First-principles data

PET-OMat-S (machine-learned potential) predicts that Ta3Pt5 [Cmmm] has a lowest zone-centre optic mode frequency (negative when imaginary) of 80.15 cm-1.
rVV10 predicts that face-centered cubic Ar (under biaxial strain of +0.8% in the (111) plane) has a total energy per atom referenced to zero strain of 0.069 meV per atom and a half-trace of the in-plane stress tensor (compression negative) of 0.083 GPa.
r2SCAN predicts that monoclinic Pt$_{2}$La$_{3}$CaSi$_{2}$ [Pm, no. 6] has a volume of 25.5 Å³/atom.
TM gives Zn4MnSe4Te [I-4] (on the lattice of Cd4MnSe4Te) a total magnetic moment per atom of 0.50 Bohr magnetons per atom.
r2SCAN+SOC gives tetragonal NiTa$_{3}$W$_{2}$ [P4/mmm, no. 123] (applied [001]–[100] shear of +2.25%) an electronic DOS in a window of about ±0.2 eV centered on the Fermi energy of 0.917 states/eV per atom, a total energy per atom referenced to zero strain of 1.782 meV per atom and a stress in shear of 1.584 GPa.
LDA predicts that tetragonal Al$_{2}$NiCo [I4/mmm, no. 139] has an electronic DOS in a window of about ±0.2 eV centered on the Fermi energy of 0.671 states/eV per atom.
WC gives monoclinic Lu$_{2}$Si$_{2}$O$_{7}$ [C2/m, no. 12] an electron effective mass of 0.47 m₀.
r2SCAN gives pyrite-type GeN2 [Pa-3] (+1% biaxial strain in the (001) plane, other dimensions held) a directionally averaged hole effective mass (harmonic mean) of 0.523 m₀, a total energy per atom referenced to zero strain of 3.117 meV per atom and a half-trace of the in-plane stress tensor (compression negative) of 6.403 GPa.
SevenNet-0 (machine-learned potential) gives orthorhombic BiSr$_{2}$I [Imma, no. 74] an enthalpy of formation of -1.23 eV/atom.
DSH predicts that cubic YbNaCs$_{2}$F$_{6}$ [Fm$\bar{3}$m, no. 225] (remark: 4f levels left out) has a computed electronic band gap of 12.70 eV.
HSE06 gives tetragonal Ni$_{2}$PdPtMn$_{2}$ [P4/mmm, no. 123] an enthalpy of formation of -0.38 eV/atom.
HSE06 predicts that trigonal Sn$_{4}$CGe$_{3}$ [P3m1, no. 156] (applied [0001]–[1$\bar{1}$00] shear of +5.4%) has an electronic DOS in a window of about ±0.2 eV centered on the Fermi energy of 0.100 states/eV per atom, a total energy per atom referenced to zero strain of 7.439 meV per atom and a stress in shear of 1.740 GPa.